Computed values

Task: estimate the GW (G₀W₀@r2SCAN) result for CoMoTeO<sub>6</sub> (P2<sub>1</sub>2<sub>1</sub>2).
Answer: theoretical band gap 3.09 eV